Simulation summary

RuGa2Al6 (P31m), neutral Ga-on-Al antisite (13-fold site), 27-atom cell
functional: HSE
density of states within about 0.4 eV of the Fermi level: 0.207 states/eV per atom

XA-type Mn2CoGa, (110)-oriented surface, 6.0 Å film
functional: GGA-PBEsol
remark: doubtful
net moment: 1.12 μB per atom

Pt3TeS5 (Cm, No. 8)
functional: r2SCAN+D3(BJ)
energy of formation: -0.48 eV per atom

Mg2SSe (Pmmn, No. 59), (010)-oriented surface, 16.0 Å film
functional: SCAN
computed smallest direct gap: 2.905 eV

cinnabar-type mercury selenide, Se-site Ge, 1 in 12
functional: vdW-DF
remark: doubtful: it includes the strain energy of another functional's geometry
substitution energy: 1.72 eV

BeMg2SeS2 (Cm, No. 8)
functional: HSE
volume: 20.9 Å³ per atom

Sc2BiSbO8 (Cmmm)
functional: SevenNet-0 (machine-learned potential)
remark: without LO-TO splitting
top optical phonon: 688 cm⁻¹

Sc3BC3 (P4/mmm, No. 123), (110)-oriented surface, 4.7 Å film
functional: HSE
electron affinity: 3.25 eV